Sr$_{3}$Zn$_{2}$P$_{4}$ (C2/m, #12) / DFT-LDA / lowest ω$_{opt}$(Γ) (< 0 if imaginary) 96.50 cm^-1
Zr$_{6}$GaP$_{2}$ (P$\bar{6}$2m, #189), +3% biaxial strain in the (0001) plane / MVS / density of states within about 0.2 eV of the Fermi energy 0.297 states/eV per atom
HfTiFe$_{3}$Sb$_{2}$ (R3m, #160), on the lattice of HfTiFe3As2 / DFT (r2SCAN) / strong optical absorption onset E$_{onset}$ at 10 μm⁻¹ 1.396 eV / reflectivity at 589 nm 51.39 % / n(589 nm) 5.276 / extinction coefficient k at 589 nm 2.007 / n(193 nm) 1.917 / extinction coefficient k at 193 nm 2.172
Na$_{4}$CdAs$_{2}$ (R$\bar{3}$m, #166), +1.2% biaxial strain in the (0001) plane / DFT (r2SCAN) / directionally averaged hole effective mass (harmonic mean) 0.706 m_0 / E$_{strain}$ 1.270 meV per atom / average in-plane stress (tensile positive) 0.592 GPa
ordered CuIn$_{0.5}$Ga$_{0.5}$S$_{2}$ (I$\bar{4}$2m, #121) / DFT (PBEsol) (remark: without LO-TO splitting) / highest optical phonon frequency at Γ 356 cm^-1
NaSeO4 (P-1) / DFT (PBEsol) / ΔH$_{f}$ -0.93 eV per atom
ZnAl$_{2}$SnN$_{4}$ (Pm, #6) / DFT (r2SCAN) / polycrystalline shear wave velocity 4.274 km s⁻¹ / θ$_{D}$ from the mean sound velocity 620.4 K
TiGaF$_{6}$ (R$\bar{3}$, #148) / SevenNet-0 (machine-learned potential) / lowest ω$_{opt}$(Γ) (< 0 if imaginary) 52.34 cm^-1
C20H14N2 (P-1), at 3 GPa / rVV10 / average electron effective mass 2.33 m_0
Cr$_{4}$IrCoSi$_{2}$ (P$\bar{4}$m2, #115) / DFT (PBEsol) (remark: doubtful) / density of states within about 0.2 eV of the Fermi energy 0.808 states/eV per atom / spin polarization near the Fermi level 86.97 % / G$_{Hill}$ 76.34 GPa / VRH Young's modulus 206.7 GPa / C11 362.6 GPa / C12 151.1 GPa
ScIn$_{2}$SiS$_{2}$ (C2/c, #15), at 2 GPa / revTPSS / density of states within about 0.4 eV of the Fermi energy 0.274 states/eV per atom
CO$_{2}$ (R$\bar{3}$c, #167), at 1 GPa / r²SCAN+D3(BJ) / optical transition energy (median) 9.927 eV
MgPb$_{3}$Sn$_{2}$Se$_{6}$ (P3m1, #156), +1% uniaxial strain along [11-20] / DFT (r2SCAN) / calculated E$_{g}$^dir 0.301 eV
CaIrGaSn (Cmc2$_{1}$, #36), at 2 GPa / OFR2 / density of states within about 0.2 eV of the Fermi energy 0.469 states/eV per atom
Ag2WBr6 (R-3), +1.5% biaxial strain in the (0001) plane / r²SCAN+rVV10 / reflectivity at 589 nm 14.97 % / n(589 nm) 2.001 / extinction coefficient k at 589 nm 0.639 / n(193 nm) 2.358 / extinction coefficient k at 193 nm 0.954
SrTaNO$_{2}$ (Pmc2$_{1}$, #26), +2% uniaxial strain along [010], other dimensions held / hybrid DFT (HSE06) / average nearest-neighbour interatomic distance 2.091 Å / smallest first-neighbour distance of tantalum 1.884 Å / largest Ta–ligand distance in the first coordination shell 2.296 Å
stannite Cu2CdSnS4 (I-42m), -1% uniaxial strain along [100] / DFT (PBEsol) / E$_{strain}$ 0.286 meV per atom / uniaxial tensile stress (negative in compression) -0.393 GPa
TiPt (R-3m) / LAK (remark: doubtful: it includes the strain energy of another functional's geometry) / total energy with respect to the Pmma structure 397.9 meV per atom
NbMoAl$_{6}$ (P4/mmm, #123), -4.5% uniaxial strain along [001] / hybrid DFT (HSE06) / calculated energy band gap 0.00 eV
strontium indium gold nitride (Sr₄In₃AuN₄) (I4mm, no. 107) / DFT (PBEsol) / calculated energy band gap 0.00 eV
ordered Cs$_{1.5}$Rb$_{1.5}$Bi (P3m1, #156), +0.8% biaxial strain in the (0001) plane / hybrid DFT (HSE06) / mean atomic volume 56.4 A^3/atom
Ba4NiP (P2/m) / DFT (PBEsol) / density of states within about 0.2 eV of the Fermi energy 0.698 states/eV per atom
Na$_{6}$ZnSn$_{2}$ (C2/m, #12) / DFT (PBEsol) / ΔH$_{f}$ -0.16 eV per atom
ordered Ga$_{0.625}$Al$_{0.375}$Se$_{0.875}$S$_{0.125}$ (P3m1, #156), at 2 GPa / r²SCAN+D3(BJ) / calculated energy band gap 1.09 eV